With r2SCAN+rVV10//rev-vdW-DF2, we obtain for SiH3CH3 adsorbed on Si-terminated C54-TiSi2(111) precovered with 10.3 Cl per nm² (1.36 nm² cell) (remark: the same calculation in rev-vdW-DF2 missed its lab check on clean surfaces; the surface itself rearranges; the layer rearranges into a lower form than its reference; may include a further rebuilding of the surface; it binds differently on the clean surface) a change in adsorption energy from the clean surface (positive if weaker) of 0.20 eV. With RPBE//r2SCAN+rVV10, we obtain for the reaction Ge-O-H* + SiH(NMe2)3 → Ge-O-SiH(NMe2)2* + HNMe2 (next cycle's ligand exchange; following O-H* + GeCl4 → O-GeCl3* + HCl and then O-GeCl3* + H2O → O-GeCl2(OH)* + HCl and then O-GeCl2(OH)* + H2O → O-GeCl(OH)2* + HCl and then O-GeCl(OH)2* + H2O → O-Ge(OH)3* + HCl; the grafted Ge is bonded to one O of the surface) on α-cristobalite SiO₂(101) surface with 4.9 single silanol groups/nm² (1.63 nm² cell) (remark: r2SCAN+rVV10 missed its lab check on barriers; a higher saddle may lie on the way; a lower path may exist) an activation barrier (from the adsorbed state) of 0.58 eV, a transition-state energy (relative to the separated reactants) of 0.84 eV, a reverse barrier (from the adsorbed products) of 1.08 eV and an overall barrier (largest rise from any state to a later one, desorption included) of 0.84 eV.